Simulation summary

CoIrNiRuSi8 (P2/m, monoclinic) by r²SCAN => average nearest-neighbor distance around Co (CN = 8) 2.316 Å, average nearest-neighbor distance around Ir (CN = 8) 2.445 Å
CoIrNi2Si8 (C2/m, monoclinic) by LDA => average nearest-neighbor distance around Co (CN = 8) 2.285 Å, average nearest-neighbor distance around Ir (CN = 8) 2.423 Å